Calculated properties

According to N12, a neutral N vacancy in BaCuN in P42/mmc (24-atom cell) has a theoretical energy separation between the highest filled and lowest empty states of 0.000 eV.

At the LDA level, Pb incorporated on the Ga sublattice (Pb_Ga) (next to 2 As and 2 Sb) in tetragonal Ga4AsSb3 in P-4m2 (1-in-16 replacement) shows a theoretical energy separation between the highest filled and lowest empty states of 0.000 eV.

According to evGW@r2SCAN, Cd incorporated on the Si sublattice (Cd_Si) in beta-Y2Si2O7 (1-in-6 replacement) has a theoretical energy separation between the highest filled and lowest empty states of 3.389 eV.

At the EV93 level, tetragonal Mg7NiO8 in P4/mmm shows a theoretical energy separation between the highest filled and lowest empty states of 0.175 eV.

According to LDA, a neutral In vacancy (site 6 of 6) in In2AsSb in Pm (24-atom cell) has a theoretical energy separation between the highest filled and lowest empty states of 0.000 eV.

At the PBEsol level, Ti substituting for V (site 1 of 2) in BaV2O6 in C222 (1 in 6) shows a theoretical energy separation between the highest filled and lowest empty states of 0.153 eV.

According to DD-r2SCANH, a neutral H vacancy defect (Vac_H) in cubic NaMgIrH6 in F-43m (36 atoms per supercell) has a theoretical energy separation between the highest filled and lowest empty states of 2.034 eV, a net spin magnetic moment per cell of 1 μB and a largest single-site spin moment (m_max) of 0.363 μB.

According to LDA, Ge substituting for As (site 1 of 3) in In2Ga3As3Sb2 in Cm (1 in 9) has a theoretical energy separation between the highest filled and lowest empty states of 0.000 eV.

According to HSE06, Ru substituting for Ni in NiTa2O6 in P42/mnm (1 in 4) has a theoretical energy separation between the highest filled and lowest empty states of 2.173 eV, a net spin magnetic moment per cell of 6 μB and a largest single-site spin moment (m_max) of 1.761 μB.

According to r2SCAN, Cu substituting for Nb in NbTe4 in C2/c (1 in 6) has a theoretical energy separation between the highest filled and lowest empty states of 0.000 eV.

At the mBEEF level, cubic CdSe in Fm-3m shows a theoretical energy separation between the highest filled and lowest empty states of 0.029 eV.

According to HSE06, SnTaO3 in C2 has a theoretical energy separation between the highest filled and lowest empty states of 0.107 eV.

At the PBEsol level, a neutral Pb vacancy defect (Vac_Pb) (site 3 of 3) in monoclinic Pb3Sn2Se4Te in Cm (30 atoms per supercell) shows a theoretical energy separation between the highest filled and lowest empty states of 0.000 eV.

At the vdW-DF2 level, the neutral Ar interstitial (Ar_i) in orthorhombic SrGe2 in Pnma (24 atoms per supercell) shows a theoretical energy separation between the highest filled and lowest empty states of 0.000 eV.

At the DD-r2SCANH level, Na substituting for Y in M'-YTaO4 in P2/c (1 in 4) shows a theoretical energy separation between the highest filled and lowest empty states of 0.000 eV, a net spin magnetic moment per cell of 2 μB and a largest single-site spin moment (m_max) of 0.511 μB.

According to TM, S incorporated on the N sublattice (S_N) (next to 6 Al) in trigonal YSc2Al3N6 in P-3m1 (1-in-24 replacement) has a theoretical energy separation between the highest filled and lowest empty states of 0.000 eV.